First-principles data

According to r2SCAN, Ag2PdIrF8 [P-1] has a gravimetric heat capacity at constant volume (298 K) of 0.386 J/g·K. At the r2SCAN level, alpha-BaCaAlF7 shows a gravimetric heat capacity at constant volume (298 K) of 0.613 J/g·K. According to r2SCAN, YMg2Cr3S8 [R-3m] has a gravimetric heat capacity at constant volume (298 K) of 0.562 J/g·K. According to r2SCAN+U, Gd3MoO7 [P212121] has a gravimetric heat capacity at constant volume (298 K) of 0.324 J/g·K. According to r2SCAN+rVV10, CuIn5Se8 [P-42m] has a gravimetric heat capacity at constant volume (298 K) of 0.263 J/g·K. At the r2SCAN+U+rVV10 level, NH4V(NH3)O(PO4) [P21] shows a gravimetric heat capacity at constant volume (298 K) of 0.970 J/g·K. At the r2SCAN level, HfZr2Ni4Sb4 [I-42m] shows a gravimetric heat capacity at constant volume (298 K) of 0.238 J/g·K. According to r2SCAN, Cs2NaC6N9 [P63/m] has a gravimetric heat capacity at constant volume (298 K) of 0.622 J/g·K. At the r2SCAN level, Ruddlesden–Popper Sr3Ti2O7 shows a gravimetric heat capacity at constant volume (298 K) of 0.517 J/g·K. At the r2SCAN level, BaBiBO4 [P21/m] shows a gravimetric heat capacity at constant volume (298 K) of 0.299 J/g·K. According to r2SCAN, MgAl2GeN4 [I-42m] has a gravimetric heat capacity at constant volume (298 K) of 0.614 J/g·K. According to r2SCAN+rVV10, CaCl2-type CaBr2 [Pnnm] has a gravimetric heat capacity at constant volume (298 K) of 0.361 J/g·K. At the r2SCAN level, SrAlH5 [Pbcm] shows a gravimetric heat capacity at constant volume (298 K) of 0.646 J/g·K. According to r2SCAN, Ag2Mg2TeO6 [C2/m] has a gravimetric heat capacity at constant volume (298 K) of 0.426 J/g·K. According to r2SCAN, Cu2O [I41/amd] has a gravimetric heat capacity at constant volume (298 K) of 0.448 J/g·K. At the r2SCAN+rVV10 level, Sc2Te3 [P21/m] shows a gravimetric heat capacity at constant volume (298 K) of 0.253 J/g·K.